Simulation summary

- cubic CrCd<sub>3</sub>Te<sub>4</sub> (space group P-43m), on the lattice of CrCu3Te4: DFT-HSE06 net magnetic moment μ 0.50 μ_B/atom
- tetragonal Ag<sub>2</sub>As<sub>2</sub>CuFeO<sub>8</sub> (space group P-4): DFT-PBEsol net magnetic moment μ 0.36 μ_B/atom